Simulation summary

CH$_3$Br adsorbed on Al-terminated D023-ZrAl$_3$(110) / detailed balance with unit sticking on r2SCAN+rVV10//rev-vdW-DF2 (remark: the same calculation in rev-vdW-DF2 missed its lab check on binding energies) / log10 of the desorption rate constant in s⁻¹ at 200 °C 10.6 / log10 of the desorption rate constant in s⁻¹ at 300 °C 11.2 / log10 of the desorption rate constant in s⁻¹ at 400 °C 11.6
AlH2Cl adsorbed on Al-terminated Ni2Al3(10-11) / detailed balance with unit sticking on optB88-vdW//rev-vdW-DF2 (remark: the same calculation in rev-vdW-DF2 missed its lab check on binding energies) / log10 of the desorption rate constant in s⁻¹ at 200 °C -7.5 / log10 of the desorption rate constant in s⁻¹ at 300 °C -3.3 / log10 of the desorption rate constant in s⁻¹ at 400 °C -0.4